Simulation summary

1. orthorhombic Cu4Si4Zr3 in Immm, (001)-oriented surface, outermost layer a half-occupied layer of Zr, subsurface 2 Cu: DFT (r2SCAN) work function 4.02 eV
2. tetragonal CdSiAs2 (cadmium silicon diarsenide) in P-4m2, (100)-oriented surface, outermost layer SiAs, subsurface CdAs: DFT (r2SCAN) work function 4.64 eV
3. monoclinic C3Mo2Ti2 in C2/m, (100)-oriented surface, outermost layer TiMo, subsurface 2 C: DFT (r2SCAN) work function 4.67 eV
4. Ca4AuSn3 in P4/mmm, (100) surface, ending in half a plane of Ca over AuSn3: DFT (r2SCAN) work function 2.73 eV
5. rhombohedral Ca2Ni7 in R-3m, (10-11)-oriented surface, outermost layer Ni, subsurface Ca: DFT (r2SCAN) work function 3.54 eV
6. NdPt in Pnma, (210) surface, ending in Pt over Nd: DFT (r2SCAN) work function 3.16 eV
7. AuTe2F in Cm, (100) surface, ending in F over Te: r2SCAN+rVV10 work function 6.58 eV
8. tetragonal Li4O5Ta in I4/m, (100)-oriented surface, outermost layer Li, subsurface O: DFT (r2SCAN) work function 5.76 eV
9. Hf3Ga2Sb in Pbcm, (010) surface, ending in Hf over Sb: DFT (r2SCAN) work function 3.64 eV
10. cubic N8TaTi7 in Fm-3m, (110)-oriented surface, outermost layer Ti4N4, subsurface Ti3TaN4: DFT (r2SCAN) work function 3.06 eV
11. tetragonal CeIr2Si in I4_1/amd, (101)-oriented surface, outermost layer Ce, subsurface Ir, Si, Ir and Ce: DFT (r2SCAN) work function 3.53 eV
12. hexagonal Al3CeNi2 in P6/mmm, (10-11)-oriented surface, outermost layer Ni, subsurface Al: DFT (r2SCAN) work function 4.33 eV
13. Sc3ZrCu4 in P4/mmm, (001) surface, ending in Sc over Cu and Zr: DFT (r2SCAN) work function 3.30 eV
14. orthorhombic MgS4Ta2 in Imm2, (010)-oriented surface, outermost layer Mg, subsurface 2 S: DFT (r2SCAN) work function 4.11 eV
15. ThCr2Si2-type As2BaNi2, (101)-oriented surface, outermost layer a half-occupied layer of Ba, subsurface Ni: DFT (r2SCAN) work function 2.48 eV
16. tetragonal Rh3Ti4V in I4/mmm, (001)-oriented surface, outermost layer 2 Rh, subsurface 2 Ti: DFT (r2SCAN) work function 4.08 eV